Calculated properties

According to BLYP, orthorhombic ordered Mo0.75W0.25Pt in Fmm2 (remark: doubtful: it includes the strain energy of another functional's geometry) has a formation energy referenced to the Pmma phases of MoPt and WPt of -1.595 meV atom⁻¹.